First-principles data

crystal; space group; case; functional; remark; result; measured
Mn5Co3N2; Pmm2; +2.4% shear strain between [010] and [100]; DFT (LDA); doubtful; magnetic moment per atom 0.75 Bohr magnetons per atom; -
Ag6AlSn; Pmm2; -; DFT (PBEsol); doubtful: it includes the strain energy of another functional's geometry; formation energy from the elements -0.04 eV atom⁻¹; -
Mn₃CrO₈; C2/m; +1.6% uniaxial strain parallel to [001]; DFT (PBE); -; magnetic moment per atom 0.09 Bohr magnetons per atom; -
Mg5ZnO6; P2/m; +1.5% shear strain between [001] and [100]; hybrid DFT (HSE06); -; calculated minimum vertical band gap 5.379 eV; -
R8 tin; -; -; TPSS; -; density of states N(E) averaged over approximately EF ± 0.2 eV 0.204 states/eV per atom; -
AlScLa₂O₆; I4/m; under biaxial strain of -0.8% in the (001) plane; DFT (r2SCAN); -; calculated minimum vertical band gap 3.917 eV; -
aluminum telluride; R3; -; HSE06@PBE; -; calculated minimum vertical band gap 1.307 eV; Al2Te3 (hexagonal, P63mc): band gap = 2.3 eV
SnZrBa₂O₆; P4/mmm; under biaxial strain of +0.5% in the (001) plane; DFT (PBEsol); without LO-TO splitting; highest phonon wavenumber at q = 0 (without LO–TO splitting) 713 cm^-1; -
NiVGeSi; Pmn2₁; -; DFT (PBEsol); -; magnetic moment per atom 0.22 Bohr magnetons per atom; -
indium monotelluride; -; sheet, +2% in-plane biaxial strain; DFT (PBE); without LO-TO splitting; highest phonon wavenumber at q = 0 (without LO–TO splitting) 189 cm^-1; -
SnZn₂Hg; F4̄3m; under 4 GPa pressure; PET-OMat-S (machine-learned potential); -; volume 20.1 A^3/atom; -
RuPt₂CoSi₄; Pm; -; SevenNet-0 (machine-learned potential); -; lowest zone-centre optic mode frequency (negative when imaginary) 61.47 cm^-1; -